Crystal, Space group, Case, measured, Theory, Remark, Result
CrVO4-type VPO4, Cmcm, "temperature: 300, mass of: V, mass: 109.0", -, "Boltzmann equation in r2SCAN, with V's mass set to 109", -, "r²SCAN BTE mode-averaged phonon linewidth normalized by frequency at 300 K with mass substitution on one element 1.03 %; share of κ_lat due to interband phonon tunnelling at 300 K (r2SCAN, Boltzmann equation, mass substitution on one element) 0.91 %; r2SCAN BTE 4ph share of heat-carrying phonon scattering at T = 300 K with mass substitution on one element 3.2 %; Λ50 at 300 K (phonon BTE, r2SCAN, mass of one element changed) 74.5 nm"
KCo2Ge2 (001), I4/mmm, -, -, DFT (r2SCAN), -, workfunction 1.27 eV
Lu2O2(O2), P2_1/c, temperature: 300, -, hybrid DFT (HSE06), -, "κL along the highest-κL direction (BTE, HSE06, 300 K) 13.17 W/m-K; isotopically pure mean κL at 300 K (HSE06, BTE) 11.87 W/m-K; relative weight of the four-phonon channel in the scattering of phonons that carry heat, from HSE06-based Boltzmann transport at 300 K 3.6 %; cutoff MFP giving half of the total lattice thermal conductivity at 300 K by the BTE with the HSE06 hybrid functional 63.7 nm; aa component of the lattice thermal conductivity tensor at 300 K (phonon Boltzmann equation, DFT-HSE06) 13.04 W/m-K; bb component of the lattice thermal conductivity tensor at 300 K (BTE with HSE06 force constants) 12.23 W/m-K"
Nb5MoGa2, P-4m2, -, -, DFT (r2SCAN), -, net magnetization 0.00 μB/atom
MgCr2O4, Cmcm, -, -, r2SCAN+U, without scattering by spins, r2SCAN+U BTE mean phonon thermal conductivity at 600 K neglecting phonon-isotope scattering 5.73 W/m-K
Cs6Sn43H6, R32, -, -, hybrid DFT (HSE06), -, theoretical bandgap 0.61 eV
Co2Pd3, R-3m, -, -, "r2SCAN+DMFT at 600 K with a fixed double counting, paramagnetic, from the conductivity under 0.5 eV", -, effective plasma frequency ωp from the DMFT optical spectral weight below 0.5 eV 5.87 eV
GaAl3O6, R3, temperature: 300, -, Boltzmann equation in the hybrid HSE06, -, "orientation-averaged phonon thermal conductivity at 300 K calculated with the HSE06 hybrid functional 18.3 W/m-K; lattice contribution to the thermal conductivity at 300 K, minimized over direction (Boltzmann equation, HSE06 hybrid functional) 17.84 W/m-K; max-to-min anisotropy ratio of the phonon thermal conductivity at 300 K from HSE06 BTE calculations 1.08; average phonon linewidth-to-frequency ratio at 300 K from the Boltzmann transport equation with HSE06 1.04 %; fractional contribution of the wave-like channel to κph at T = 300 K (BTE, HSE06 force constants) 2.51 %"
Ru2B, P6_3/mmc, -, -, DFT (r2SCAN), -, ΔHf -0.18 eV per atom
CoFeAu2O4, P2/m, -, -, r2SCAN+U, -, B0 172 GPa
K3CuO3, P42/mnm, -, -, r2SCAN+U, -, theoretical bandgap 1.42 eV
Ba3PdO4, I4/mmm, -, -, r2SCAN+rVV10, -, modulus of elasticity in shear 35 GPa; elastic modulus 93 GPa
CaCoO2, R-3m, -, -, hybrid DFT (HSE06), -, theoretical bandgap 4.07 eV
Sc4Mo5C9, P6_3/mmc, -, -, DFT (r2SCAN), -, B0 264 GPa
CuFeSe2, P-4m2, -, -, hybrid DFT (HSE06), -, theoretical bandgap 1.30 eV
HgSn2Se3, R3m, -, -, r2SCAN+rVV10, -, ΔHf -0.35 eV per atom
H-LaBO3, P21/m, -, -, DFT (r2SCAN), -, net magnetization 0.00 μB/atom
PdSi64 (100), P-43m, -, -, DFT (r2SCAN), may be polar, specific surface energy 1.53 J m-2
BaBiCuTe3, Pnma, temperature: 300, -, "Boltzmann equation in PET-MAD, on a structure that the potential relaxed and DFT didn't", -, "mean LTC at 300 K (phonon Boltzmann equation, machine-learned force field) 0.68 W/m-K; κL along the highest-κL direction (BTE, MLIP, 300 K) 1.06 W/m-K; lattice thermal conductivity along the least conductive direction at 300 K (BTE, machine-learned potential) 0.43 W/m-K; ratio of κL along the most conductive direction to that along the least conductive at 300 K (Boltzmann transport, ML interatomic potential) 2.47; direction-averaged LTC in the isotopically pure limit at 300 K (MLP-based phonon BTE) 0.68 W/m-K; phonon ⟨Γ/ω⟩ at 300 K (MLIP, BTE) 4.43 %"
YNiH3, Cmcm, -, -, DFT (r2SCAN), -, maximum local magnetic moment 0.64 Bohr magnetons; μ0M 0.20 T; spin polarization ratio at the Fermi energy (absolute value) 33 %; energy change from FM to the most stable non-FM ordering 5 meV per magnetic atom
CoScTe, F-43m, -, -, hybrid DFT (HSE06), -, theoretical Eg (direct) 1.71 eV
Fe5SiB2 (211), I4/mcm, -, -, DFT (r2SCAN), -, specific surface energy 2.46 J m-2
CaGeN2, P2_12_12_1, -, -, r2SCAN+U, -, B0 112 GPa
BeZnSb4, P4_1, "temperature: 600, bands: hse06, carriers: electrons, doping: 19", -, "AMSET without the carriers' screening of phonons (r2SCAN's bands fitted to HSE06's, with spin-orbit coupling)", -, "S (AMSET, ne = 10¹⁹ cm⁻³, T = 600 K) -490 μV K⁻¹; maximum n-type power factor at 600 K (AMSET) 131.9 μW/(cm K²); (S²σ)_max along the best-performing axis (n-type, T = 600 K, AMSET) 175.2 μW/(cm K²); AMSET n-type PF_best/PF_worst at 600 K and the optimal doping for the best axis 3.9; ZT at optimal n-type doping (T = 600 K, assumed κL) 2.59"
ZnInSbTe, Cc, -, -, evGW0, -, theoretical bandgap 1.19 eV
ZnGa10Al2As2Se13, Cm, -, -, r2SCAN+rVV10, -, ΔHf -0.70 eV per atom
Cs4Sn2Br3Cl9, Cm, -, -, DFT (r2SCAN), -, modulus of elasticity in shear 5 GPa; elastic modulus 13 GPa
defect chalcopyrite MnGa2S4, -, -, -, hybrid DFT (HSE06), -, Δn at 193 nm (HSE06 bands) 0.096; HSE06 refractive index at 193 nm 2.65
Sr4Sb2Se, Cc, -, -, r2SCAN+rVV10, -, B0 36 GPa
AcCd2Al2, I4/mmm, -, -, DFT (r2SCAN), -, ΔHf -0.38 eV per atom
TlInS2-II, -, -, "TlInS2 (C2/c): static permittivity = 16 (single crystal, along c, approximate, weakly dependent on temperature and frequency)", DFT-PBEsol, -, static εr 38.1
NaSrCu2Sb2, P-3m1, -, -, "phonons alone in r2SCAN, at 300 K", -, r2SCAN electron mean free path at 300 K 20.9 nm